monoclinic LaTaO4 (space group P21/c), Ta vacancy, in the growth that favours it most by r2SCAN with HSE06 band edges → formation energy with Fermi level in mid gap 4.06 eV